Formula, Symmetry, Method, Result
intermetallic Fe₃Pt₂Ni, C2/m, DFT-r2SCAN, density of states within about 0.2 eV of the Fermi level 0.571 states/eV per atom; spin polarisation near the Fermi level -49.08 %; largest spin moment on one atom 3.183 μB
intermetallic NiAg₆Al, P4/mmm, DFT-HSE06, density of states within about 0.2 eV of the Fermi level 0.320 states/eV per atom